Computed values

| Formula | Space group | System | Theory | Result | expt. |
|---|---|---|---|---|---|
| triclinic Rh18B11 | P1 | - | r2SCAN | crystallographic density Dx 10.29 g/cm3; energy above the convex hull of competing phases 31 meV per atom; cohesive energy 6.05 eV atom⁻¹; electronic density of states at the Fermi level N(EF) 0.67 per eV per atom | - |
| rhombohedral Al15CrSb12As4 | R3m | - | r2SCAN+rVV10 | crystallographic density Dx 4.19 g/cm3; energy above the convex hull of competing phases 69 meV per atom; cohesive energy 3.56 eV atom⁻¹ | - |
| stannite SnCdAg2S4 | - | - | r2SCAN+rVV10 | crystallographic density Dx 4.94 g/cm3; energy above the convex hull of competing phases 13 meV per atom; cohesive energy 3.36 eV atom⁻¹ | SnCdAg2S4 (orthorhombic): density = 4.9521 g/cm³ (X-ray density) |
| hexagonal Al72AgLa23 | P-6m2 | - | r2SCAN | crystallographic density Dx 4.07 g/cm3; energy above the convex hull of competing phases 31 meV per atom; cohesive energy 4.10 eV atom⁻¹; electronic density of states at the Fermi level N(EF) 0.32 per eV per atom | - |
| Rh2UO6 | P42/mnm | - | r2SCAN | crystallographic density Dx 8.43 g/cm3; energy above the convex hull of competing phases -43 meV per atom; cohesive energy 5.70 eV atom⁻¹ | - |
| Y6RhAg5 | Cmmm | - | r2SCAN | crystallographic density Dx 7.03 g/cm3; energy above the convex hull of competing phases 3 meV per atom; cohesive energy 4.12 eV atom⁻¹; electronic density of states at the Fermi level N(EF) 0.63 per eV per atom | - |
| hexagonal Ag4Mg6Ba | P-6m2 | - | r2SCAN | crystallographic density Dx 4.73 g/cm3; energy above the convex hull of competing phases 31 meV per atom; cohesive energy 2.33 eV atom⁻¹; electronic density of states at the Fermi level N(EF) 0.62 per eV per atom | - |
| rhombohedral CrInO3 | R3c | - | r2SCAN+rVV10 | crystallographic density Dx 6.56 g/cm3; energy above the convex hull of competing phases 45 meV per atom; cohesive energy 5.14 eV atom⁻¹ | - |
| matlockite-type BiOCl | - | - | r2SCAN+rVV10 | crystallographic density Dx 7.76 g/cm3; energy above the convex hull of competing phases -119 meV per atom; cohesive energy 3.74 eV atom⁻¹ | density = 7.717 g/cm³ (tetragonal, E0_1 type) |
| trigonal Ge2As2Se5 | P-3m1 | - | r2SCAN+rVV10 | crystallographic density Dx 5.65 g/cm3; energy above the convex hull of competing phases 98 meV per atom; cohesive energy 3.21 eV atom⁻¹ | - |
| triclinic TaPt7Pd8F48 | P-1 | - | r2SCAN0 | crystallographic density Dx 6.43 g/cm3; energy above the convex hull of competing phases 19 meV per atom | - |
| trigonal Ru36O | P3m1 | nonmagnetic calculation | r2SCAN | crystallographic density Dx 12.22 g/cm3; cohesive energy 6.17 eV atom⁻¹; electronic density of states at the Fermi level N(EF) 0.747 per eV per atom | - |
| orthorhombic TiNaCsO3 | Cmcm | - | r2SCAN | crystallographic density Dx 4.43 g/cm3; energy above the convex hull of competing phases -2 meV per atom; cohesive energy 5.14 eV atom⁻¹ | - |
| GeAs4Te8 | F-43m | - | r2SCAN+rVV10 | crystallographic density Dx 5.68 g/cm3; energy above the convex hull of competing phases 42 meV per atom; cohesive energy 2.77 eV atom⁻¹ | - |
| trigonal GaFeTeO6 | P-31c | - | r2SCAN | crystallographic density Dx 6.10 g/cm3; energy above the convex hull of competing phases 76 meV per atom; cohesive energy 4.45 eV atom⁻¹ | - |
| CdSiAsP | I212121 | - | r2SCAN+D4 | crystallographic density Dx 4.59 g/cm3; energy above the convex hull of competing phases 6 meV per atom | - |
| monoclinic Ca4TbO10B3 | Cm | - | r2SCAN | crystallographic density Dx 3.81 g/cm3; energy above the convex hull of competing phases 1 meV per atom | - |
| monoclinic BiSbTe3 | P2/m | - | rev-vdW-DF2 | crystallographic density Dx 7.00 g/cm3; energy above the convex hull of competing phases 0 meV per atom | - |
| tetragonal PdLaSb2 | P4/nmm | - | r2SCAN+rVV10 | crystallographic density Dx 7.93 g/cm3; energy above the convex hull of competing phases 8 meV per atom; cohesive energy 4.56 eV atom⁻¹; electronic density of states at the Fermi level N(EF) 0.68 per eV per atom | - |
| Ti24Al8C31F | P4/mmm | no spin | r2SCAN | crystallographic density Dx 4.53 g/cm3; cohesive energy 6.56 eV atom⁻¹; electronic density of states at the Fermi level N(EF) 0.271 per eV per atom | - |
| hexagonal Hg2MnTh6 | P-62m | - | r2SCAN | crystallographic density Dx 12.13 g/cm3; cohesive energy 4.52 eV atom⁻¹; electronic density of states at the Fermi level N(EF) 1.09 per eV per atom | - |
| tetragonal FeMo2B2 | P4/mbm | - | r2SCAN | crystallographic density Dx 8.50 g/cm3; energy above the convex hull of competing phases -32 meV per atom; cohesive energy 6.11 eV atom⁻¹; electronic density of states at the Fermi level N(EF) 0.38 per eV per atom | density = 8.441 g/cm³ |
| Ra4SrZr5O15 | R-3m | - | r2SCAN | crystallographic density Dx 7.43 g/cm3; energy above the convex hull of competing phases 13 meV per atom; cohesive energy 6.67 eV atom⁻¹ | - |
| cubic Zr16SiAs15 | Im-3m | - | r2SCAN | crystallographic density Dx 6.68 g/cm3; energy above the convex hull of competing phases 64 meV per atom; cohesive energy 5.58 eV atom⁻¹; electronic density of states at the Fermi level N(EF) 0.49 per eV per atom | - |